formula	symmetry	theory	remark	θD from the mean sound velocity [K]
La2C2O	C2/c	DFT-r2SCAN	-	283.9
Zn-Al compound Zn4Al	C2/m	DFT-r2SCAN	-	207.6
MnBeTe2	Cm	MACE-MPA-0 (machine-learned potential)	not the ground state	237.8
titanium cobalt germanide (Ti2CoGe)	Pmc21	PET-OMat-S (machine-learned potential)	-	414.7
CdZnMg2S3Se	P4/mmm	DFT-PBEsol	-	395.5
Zr-Ti-V-Mn compound Zr2TiV6Mn3	Immm	MACE-MPA-0 (machine-learned potential)	-	337.8
ZrTiSb2	P21	DFT-PBEsol	-	346.8
Ru3Zr2HfGe2Si	Amm2	MACE-MPA-0 (machine-learned potential)	-	400.9
WRhAl2	Cmmm	DFT-r2SCAN	-	389.9
potassium palladium hydride (KPdH)	Cmcm	DFT-PBEsol	-	188.2
Mg2Cd4S5Te	Cm	PET-OMAD-S (machine-learned potential)	-	221.1
ZnRb2AsH	P21/m	DFT-PBEsol	-	184.3
BaPt2In	R-3m	DFT-PBEsol	-	182.8
Sc3ZnN	Cmcm	DFT-PBEsol	-	462.7
Ti-Rh-Al compound TiRh2Al	I4/mmm	DFT-PBEsol	-	473.1
CaMnIrO4	P2/m	SevenNet-0 (machine-learned potential)	-	334.8
barium platinum arsenide (Ba2PtAs2)	C2/m	DFT-PBEsol	-	204.3
yttrium zinc silicide (Y3Zn2Si4)	C2/m	DFT-PBEsol	-	473.1
Sc5AsSe5	C2/m	DFT-PBEsol	-	379.2
barium strontium tin oxide (BaSrSn4O6)	Amm2	MACE-MPA-0 (machine-learned potential)	-	237.3
Y2La4C3Se3	C2/m	DFT-PBEsol	-	335.1
Ga5NPAs3	Cm	PET-OMat-S+D3(BJ) (machine-learned potential)	-	376.5
AlB2PAs2	Imm2	PET-OMat-S+D3(BJ) (machine-learned potential)	-	591.4
Zn3Cd3Te4Se2	Cm	Stillinger-Weber (force field)	-	225.2